reaction CH2FBr(g) → CH2Br(g) + F(g)
functional: ωB97M-V//ωB97X-D3(BJ)
remark: not checked against measurements
bond dissociation energy D_0: 4.70 eV

H/Si(110) at a coverage of one H on every top-layer Si atom, etch step (*Si)(*SiH)SiF2 + HF(g) → (*Si)SiF3 + *SiH2 (HF breaking the Si-Si chain bond; once the site has reacted with 1 HF), simulation cell of 1.25 nm²
functional: transition-state theory on rev-vdW-DF2//r2SCAN+rVV10
remark: r2SCAN+rVV10 missed its lab check on barriers
log10 of the forward rate per vacant site (s⁻¹) from the gas at a reactant partial pressure of 1 Torr and 25 °C: -12.2
log10 of the forward rate per vacant site (s⁻¹) from the gas at a reactant partial pressure of 1 Torr and 250 °C: -5.9
log10 of the forward rate per vacant site (s⁻¹) from the gas at a reactant partial pressure of 1 Torr and 600 °C: -2.4
log10(k/s⁻¹) for barrier crossing from the adsorbed state at 25 °C: -6.8
log10(k/s⁻¹) for barrier crossing from the adsorbed state at 250 °C: 0.9

tetragonal zirconia, Pb_Zr
functional: r2SCAN with HSE06 band edges
remark: such peaks were too low in GaN
free-to-bound emission peak (radiative electron capture, initial q = -1): 1.93 eV

bare wurtzite ZnO(10-10), 1.34 nm² cell
functional: HSE06//r2SCAN+rVV10
energy of the slab's highest occupied electronic state, with the vacuum level at zero: -6.70 eV
LUMO level of the slab relative to vacuum: -4.17 eV

isolated slab with 6 metal-atom layers built from bulk P21/c HfO2 in the (-111) orientation, bare, doped with 1 La for Hf and 1 F for O per 44 Å² cell, dopants in the middle layers
functional: r2SCAN+rVV10
remark: not checked against measurements
shortest d(La–F): 2.41 Å
mean bond-vector change far from the dopant atoms: 0.03 Å

the reaction HfNCl* → HfN* + Cl* on Hf/N-terminated HfN(100)
functional: rev-vdW-DF2
remark: this method missed its lab check; the program warned about an electronic state
intrinsic activation energy of the surface step, from the adsorbed reactant: 0.65 eV

gas-phase dissociative electron attachment e⁻ + ZnMe(OSiMe3) → ZnMe + OSiMe3⁻
functional: B2GP-PLYP-D3(BJ)//ωB97X-D3(BJ)
remark: not checked against measurements
thermochemical threshold at 0 K: 1.74 eV

reaction Mo(EtCp)* → Mo* + (EtCp)* on Mo(110)
functional: harmonic transition-state theory on rev-vdW-DF2
remark: this method missed its lab check on barriers
log10(k1/s⁻¹), forward step, T = 200 °C: 9.8
log10(k1/s⁻¹), forward step, T = 300 °C: 10.4
log10(k1/s⁻¹), forward step, T = 400 °C: 10.8
log10 of the reverse rate constant in s⁻¹ at 300 °C, per site at unit coverages: 10.2

neutral H atom interacting with a neutral Ca atom in vacuum, ΔE = E_pair − ΣE_atom, lowest electronic state identified
functional: scalar-relativistic PBE0
remark: not checked against measurements
interatomic potential energy U(r) at r = 0.6 Å: 42.40 eV
interatomic potential energy U(r) at r = 0.7 Å: 26.55 eV
interatomic potential energy U(r) at r = 0.8 Å: 17.31 eV
interatomic potential energy U(r) at r = 0.9 Å: 11.45 eV
interatomic potential energy U(r) at r = 1 Å: 7.520 eV
interatomic potential energy U(r) at r = 1.1 Å: 4.722 eV

outward hopping of C at the Si termination of IrSi(011), axes b < a < c, 1.3 C atoms/nm², from its most stable site up to 2.15 Å deep to that on the surface
functional: r2SCAN+rVV10 + harmonic transition-state theory on rescaled rev-vdW-DF2 geometries and vibrations
remark: not checked against measurements; a whole plane shifted sideways, so it may depend on the slab's size
log₁₀[k(200 °C)/s⁻¹]: 3.9
log₁₀[k(300 °C)/s⁻¹]: 5.5
log₁₀[k(400 °C)/s⁻¹]: 6.7

H loss from cyclo[C(CHCH2)CHCHCHCHCH]* to the surface, giving cyclo[C(CHCH)CHCHCHCHCH]* + H*, on Ru(10-11)
functional: optB88-vdW//rev-vdW-DF2
remark: not checked against measurements
reaction energy for separately adsorbed reactants and products: -0.16 eV

isolated slab with 6 metal-atom layers built from bulk antipolar Pbca HfO2 in the (010) orientation, clean surfaces, biaxial strain ε = +3%, indices of the 10.0 × 5.2 × 5.0 Å bulk cell
functional: r2SCAN+rVV10
remark: not checked against measurements; the k-mesh can miss a band edge
electron affinity E_vac − EC (bulk EC, avg. of both faces): 3.80 eV

an O vacancy near the interface of amorphous Al2O3 on β-Ga2O3(-201), 1.9 Å into the amorphous Al2O3 from interface 2, at a site bonded to 3 Al, Fermi level at the VBM of β-Ga2O3, against O2 molecules
functional: HISS
remark: one site in one model; a lower structure may be missing; not checked against measurements
E_f (q = +2): -3.65 eV

Mo adatom on free-standing monolayer 2H-MoS2
functional: hybrid DFT (HSE06)
remark: the same atoms are lower as another defect; not checked against measurements
defect formation energy in the neutral charge state, with the Mo chemical potential set by bcc Mo: 4.63 eV
formation energy of the neutral defect under Mo-rich conditions: 4.63 eV
formation energy of the neutral defect under S-rich conditions: 7.55 eV

interstitial H2 in low-density a-InGaZnO4 (5.53 g/cm³)
functional: hybrid DFT (HSE06)
remark: a learned potential made the glass; not checked against measurements
std. dev. among sites neighboring voids of the lowest single-hop Ea for H2 migration (charge 0): 0.26 eV
SD across sites bordering voids of the minimum one-step dissociation barrier of H2 to M–H and OH (charge state 0): 0.24 eV

As-doped wurtzite Al0.75Sc0.25N (8.33% anion substitution), σ = 0, single SQS configuration, Al36Sc12N44As4
functional: DFT (r2SCAN)
remark: the same calculation in r2SCAN+rVV10 missed its lab check
piezoelectric coupling coefficient kt^2: 12.5 %